Simulation summary

compound  case  functional  remark  Arrhenius E_a of the reaction from the adsorbed state at 250 °C [eV]  log10 k_fwd (k_fwd in s⁻¹, adsorbed reactant) at 250 °C  log k_b (base 10, backward reaction, s⁻¹) at 250 °C  log10 of the reactive uptake coefficient at 250 °C
Ru (0001), bare  reaction Ru(dmpd)2 → C14H21Ru* + H* (by C-H scission; Ru(dmpd)2 = bis(2,4-dimethylpentadienyl)ruthenium) at a full inhibitor layer of (dimethylamino)trimethylsilane (bound by SiMe3(NMe2) → SiC5H14N* + ½ H2; 1.9 per nm²), 10 Pa gas pressure, 1.57 nm² cell  transition-state theory on optB88-vdW//r²SCAN+rVV10  not checked against measurements; an unconfirmed saddle; the inhibitors move aside, over an unknown barrier; with estimated vibrations  1.08  2.0  4.9  -12.0